Simulation summary

Calculations on Ti on Si's site at the perfect screw dislocation in Si (Fd-3m) (Burgers vector 1/2⟨110⟩, line along ⟨110⟩, core structure: glide set, reconstructed with a double period, one defect per 15.4 Å of line) with HSE06 on r2SCAN geometries (remark: not checked against measurements) yield a thermodynamically stable defect charge state at the core, midgap Fermi level of 0.00 e, a most stable charge state in the bulk with the Fermi level at mid-gap of 0.00 e, an ε(0/-1) − E_VBM,bulk at the core of 0.84 eV and a (0/-1) transition level above the bulk valence band maximum for the defect in bulk material of 0.96 eV.
With r2SCAN+rVV10 on r2SCAN geometries, we obtain for amorphous Ta3N5 with one added Y atom (Fermi level in the centre of the gap) (remark: not checked against measurements; a learned potential made the glass) an energetically favored charge state of 3 e.
With PBEsol on r2SCAN geometries, we obtain for amorphous MgAl2O4 with one added Co atom (Fermi level in the centre of the gap) (remark: not checked against measurements; a learned potential made the glass) an energetically favored charge state of 1 e.
With HSE06 on r2SCAN geometries, we obtain for P substituting for C at the 90° C-core basal Shockley partial in hexagonal C1 Si1 (No. 186) (4H polytype, Burgers vector 1/3⟨1-100⟩, line along ⟨11-20⟩, glide plane (0001), core structure: glide set, with the single-period reconstruction, one defect per 12.3 Å of line) (remark: not checked against measurements) a thermodynamically stable defect charge state at the core, midgap Fermi level of 1 e, a most stable charge state in the bulk with the Fermi level at mid-gap of 1 e and an ε(+1/-1) − E_VBM,bulk at the core of 2.30 eV.